First-principles data

Calculations on the (001) surface of Nb2Sn3 [Cmce] (10.6 Å film) with HSE03 yield a work function of 4.23 eV. With DFT (PBEsol), we obtain for the (001) surface of RbSnCl3 [P21/m] (7.8 Å film) an ionization energy of 5.66 eV. With r2SCAN meta-GGA, we obtain for V_Ti⁰ (13-fold site) in RuTi₂ [P4/mmm] (in the titanium-rich limit, using a cell of 24 atoms) a defect formation energy of 3.14 eV. Calculations on MoTi₅Se₈ [P1] (far configuration) with HSE06 hybrid DFT yield a density of states within about 0.4 eV of the Fermi level of 0.383 states/eV per atom. With DFT (PBEsol), we obtain for a neutral Ar interstitial in Zr6MnS2 [P31m] (27-atom cell) a density of states within about 0.4 eV of the Fermi level of 0.802 states/eV per atom and a largest spin moment on one atom of 0.000 μB. With r²SCAN+SOC, we obtain for Co₃PdSiGe₃ [Cm] a density of states within about 0.4 eV of the Fermi level of 0.532 states/eV per atom. With r2SCAN meta-GGA, we obtain for WTaN₂ [Pc] a density of 15.57 g/cm³, a mean distance to the nearest neighbour of 2.167 Å, a lattice constant a of 4.075 Å, a lattice constant b of 4.076 Å, a lattice constant c of 5.441 Å and a β of the conventional cell of 112.0 °. With r2SCAN meta-GGA, we obtain for Sb_P⁰ (site 2 of 7) in ordered InP₀.₈₇₅Sb₀.₁₂₅ [R3m] (supercell of 48 atoms) a mean outward shift of the defect site's first shell of neighbours of 0.189 Å and a largest shift of a host atom of 0.193 Å. Calculations on Zr3TaAl2C2 [Cm] with DFT (PBEsol) yield an energy of formation of -0.70 eV/atom. With r2SCAN meta-GGA, we obtain for Ag₅Pt₂ [C2/m] a lattice constant a of 9.133 Å, a lattice constant b of 4.073 Å, a lattice constant c of 6.300 Å, a density of 13.27 g/cm³, a mean distance to the nearest neighbour of 2.818 Å and a β of the conventional cell of 96.84 °. Calculations on an Au₄MgCa₂Sr(101̄0) slab [R3̄m] (7.2-Å-thick slab) with r²SCAN+D3(BJ)-ATM yield a work function of 2.66 eV. Calculations on a CoIrCaSi₂(100) slab [I4̄m2] (5.9-Å-thick slab) with HSEsol yield a calculated band gap of 0.00 eV. With DFT (PBEsol), we obtain for v_V⁰ in VZrSe₄ [P2₁] (supercell of 24 atoms) a mean outward shift of the defect site's first shell of neighbours of 0.102 Å and a largest shift of a host atom of 0.382 Å. Calculations on Zr_Sc in Zn₂Ag₃Sc [P6₃/mmc] (1/6 substitution) with DFT (PBEsol) yield a substitution energy of 0.58 eV. With PET-OMat-S (machine-learned potential), we obtain for Ga substituting for Hg in β-HgS [F-43m] (1 in 27) a substitution energy of -1.36 eV. Calculations on Fe_Ni⁰ (site 2 of 3) in Ni₅FeB₆ [Amm2] (supercell of 36 atoms) with DFT (PBEsol) yield a density of states within about 0.4 eV of the Fermi level of 0.406 states/eV per atom, a spin polarisation near the Fermi level of -9.13 %, a net spin moment of the cell of 2.883 μB and a largest spin moment on one atom of 0.785 μB. With AM05, we obtain for P_S in ordered AgAlS₀.₅Te₁.₅ [C2] (1/6 substitution) (remark: doubtful: it includes the strain energy of another functional's geometry) a substitution energy of 1.49 eV. With r2SCAN meta-GGA, we obtain for Pb_Bi (site 2 of 3) in Bi₃AgO₄Br₂ [Amm2] (1/9 substitution) a substitution energy of 1.05 eV. Calculations on a Cr₆YGe₆(101̄1) slab [P6/mmm] (11.6-Å-thick slab) with MACE-MPA-0 (machine-learned potential) yield a surface energy of 1.46 J/m2. With r2SCAN meta-GGA, we obtain for V_Ru⁰ in ruthenium diselenide (RuSe₂) [Pa3̄] (supercell of 24 atoms) a calculated widest gap near the Fermi level of 0.297 eV and a calculated gap between filled and empty levels of 0.000 eV. In experiments on undoped RuSe2 (Pa-3), the band gap is 0.9 eV. Calculations on As substituting for Te (site 1 of 3) in HgZn4Te5 [I-4m2] (1 in 25) with HSE06 hybrid DFT (remark: doubtful: a missing or small moment may come from starting with too little spin, or none) yield a substitution energy of 1.69 eV. Calculations on AlIn₅P₃Sb₃ [Cm] with HISS yield a calculated widest gap near the Fermi level of 0.933 eV and a calculated gap between filled and empty levels of 0.933 eV. Calculations on Mn_Zr in dizirconium silicide (Zr₂Si) [I4/mcm] (1/16 substitution) with DFT (PBEsol) yield a lattice constant a of 6.488 Å, a lattice constant c of 5.259 Å, a mean distance from the doped site to its 15 nearest neighbours of 3.130 Å and a change in volume per atom of -2.146 %. With r2SCAN meta-GGA, we obtain for the (100) surface of Cu2GeS3 [Imm2] (9.4 Å film) an ionization energy of 5.29 eV.